DFT results

- HfO$_{2}$(-111) (monoclinic, hydroxylated, 2.3 terminal OH + 2.3 bridging OH + 2.3 H$_{2}$O per nm²), C atom (in C12H33HfN4; bonded to 3 H and N; C-N 1.47 Å) of reacted Hf(NEtMe)4 (turned into C12H33HfN4 (with H from the slab, on Hf and O)), coverage 0.76 per nm²: HSE06 ΔSCF on r²SCAN+rVV10 geometries (remark: not checked against measurements; other products may be lower) C 1s CLS referenced to C bonded to 3 H and N in free Hf(NMeEt)4, average of 4 like atoms 0.00 eV